Simulation summary

According to HISS, the (1 0 0) surface of Rb2NiCl5 [I4mm] (17.6 Å film) has a maximum spin magnetic moment on a single atom of 1.064 Bohr magnetons.
According to r²SCAN+D3(BJ), the point defect Zr_Bi in YBiO3 [C2/c] (1 in 8) has a ΔE_sub of -4.54 eV.
At the r²SCAN+D3(BJ)-ATM level, a neutral N vacancy in NaSr4B3N6 [Im-3m] (28-atom cell) shows a total spin moment ms of the cell of 0.976 Bohr magnetons and a maximum spin magnetic moment on a single atom of 0.084 Bohr magnetons.
At the r2SCAN level, the point defect Si_S (site 7 of 7) in Ag4CdGe2S7 [Cc] (1 in 14) shows a ΔE_sub of 2.46 eV.
At the r2SCAN level, a (10-11) film of MgB2 (about 11 Å thick) shows a density of states within about 0.2 eV of the Fermi energy of 0.231 states/eV per atom.
According to HSE06, the (110) surface of AgSnSb [F-43m] (11.9 Å film) has a calculated bandgap of 0.00 eV.
At the v2-sregTM level, CuI [P-3m1] shows a hole eff. mass (directional harmonic avg.) of 0.762 mₑ. In the lab, CuI (γ, F-43m) shows a hole mass of 1.4 m_e.
According to HSE06, Ba4Ti4P7N [I-42m] (remark: doubtful: it includes the strain energy of another functional's geometry) has a formation energy per atom of -1.17 eV per atom.